{"formula": "VGe2", "sg": "I4/mmm", "xc": "PBEsol", "density of states within about 0.4 eV of the Fermi level [states/eV per atom]": 0.468}
{"formula": "CoNi", "sg": "P4/mmm", "case": "3 + 3 superlattice", "experimental value": "CoNi (Fm-3m): ordered moment 1.8 μB (for Co, neutron diffraction)", "xc": "LDA", "density of states within about 0.4 eV of the Fermi level [states/eV per atom]": 1.332, "spin polarisation near the Fermi level [%]": -44.38, "largest spin moment on one atom [μB]": 1.556}
{"formula": "C49 hafnium digermanide", "xc": "r²SCAN", "density of states within about 0.4 eV of the Fermi level [states/eV per atom]": 0.281}
{"formula": "LaAuInGa2", "sg": "Imm2", "xc": "HISS", "density of states within about 0.4 eV of the Fermi level [states/eV per atom]": 0.216}
{"formula": "CoCuFeNi", "sg": "Pmm2", "case": "superlattice with 1/1 periodicity", "xc": "LDA", "density of states within about 0.4 eV of the Fermi level [states/eV per atom]": 0.951, "spin polarisation near the Fermi level [%]": -42.80, "largest spin moment on one atom [μB]": 2.458}
{"formula": "HfSe₂Te₆Ti₂Zr", "sg": "Pm", "case": "superlattice with 1/1 periodicity", "xc": "r²SCAN+D3(BJ)", "density of states within about 0.4 eV of the Fermi level [states/eV per atom]": 0.358}
{"formula": "GeNiPtSr", "sg": "P2/c", "case": "superlattice with 2/2 periodicity", "xc": "r²SCAN", "density of states within about 0.4 eV of the Fermi level [states/eV per atom]": 0.486}
{"formula": "C₂InMnMo₃Sn", "sg": "P3m1", "case": "superlattice with 1/1 periodicity", "xc": "r²SCAN", "density of states within about 0.4 eV of the Fermi level [states/eV per atom]": 0.581, "spin polarisation near the Fermi level [%]": -20.94, "largest spin moment on one atom [μB]": 2.114}
{"formula": "Zr2V3W", "sg": "R-3m", "xc": "PBEsol", "density of states within about 0.4 eV of the Fermi level [states/eV per atom]": 1.395, "shear modulus (Hill average) [GPa]": 37.28, "Young's modulus (Hill average) [GPa]": 104.2, "elastic constant C11 [GPa]": 211.0, "elastic constant C12 [GPa]": 135.2, "elastic constant C13 [GPa]": 153.5}
{"formula": "Sc2B", "sg": "Fd-3m", "xc": "r²SCAN", "density of states within about 0.4 eV of the Fermi level [states/eV per atom]": 1.133}
{"formula": "Co₂MgSiSnZn₃", "sg": "P3m1", "case": "superlattice with 1/1 periodicity", "xc": "vdW-DF2", "density of states within about 0.4 eV of the Fermi level [states/eV per atom]": 0.412}
{"formula": "rutile vanadium dioxide", "xc": "LDA", "density of states within about 0.4 eV of the Fermi level [states/eV per atom]": 0.672, "spin polarisation near the Fermi level [%]": 45.52, "largest spin moment on one atom [μB]": 0.692}
{"formula": "Ba2CrWNi2As4", "sg": "C222", "case": "1 + 1 superlattice", "xc": "LDA", "density of states within about 0.4 eV of the Fermi level [states/eV per atom]": 0.636, "spin polarisation near the Fermi level [%]": 11.05, "largest spin moment on one atom [μB]": 2.833}
{"formula": "Au₂Ir₃", "sg": "R3̄m", "xc": "PBEsol", "density of states within about 0.4 eV of the Fermi level [states/eV per atom]": 1.006}
{"formula": "Cu₂GeNi₂SiSr₂", "sg": "P3m1", "case": "superlattice with 1/1 periodicity", "xc": "HSE06", "density of states within about 0.4 eV of the Fermi level [states/eV per atom]": 0.348}
{"formula": "NbPd", "sg": "P4/nmm", "xc": "LDA", "density of states within about 0.4 eV of the Fermi level [states/eV per atom]": 0.788}
{"formula": "TaCo4Cu", "sg": "F-43m", "xc": "v2-sregTM", "density of states within about 0.4 eV of the Fermi level [states/eV per atom]": 1.044, "spin polarisation near the Fermi level [%]": -39.97, "largest spin moment on one atom [μB]": 1.049}
{"formula": "AuBaSi", "sg": "P6̄m2", "xc": "r²SCAN+D3(BJ)", "density of states within about 0.4 eV of the Fermi level [states/eV per atom]": 0.655}
{"formula": "A15 PtTi₃", "xc": "PBEsol", "density of states within about 0.4 eV of the Fermi level [states/eV per atom]": 1.206}
{"formula": "Ta3Rh", "sg": "Pm-3n", "xc": "rev-vdW-DF2", "density of states within about 0.4 eV of the Fermi level [states/eV per atom]": 0.688}
{"formula": "AuIn", "sg": "P63/mmc", "xc": "HSE06", "density of states within about 0.4 eV of the Fermi level [states/eV per atom]": 0.371}
{"formula": "AgCuIrNb", "sg": "Pmmm", "xc": "r²SCAN", "density of states within about 0.4 eV of the Fermi level [states/eV per atom]": 0.759}
{"formula": "Y2ZnMg", "sg": "P4/mmm", "xc": "r²SCAN", "density of states within about 0.4 eV of the Fermi level [states/eV per atom]": 0.841}
{"formula": "Ni4Si", "sg": "Cmmm", "xc": "r²SCAN", "density of states within about 0.4 eV of the Fermi level [states/eV per atom]": 0.998}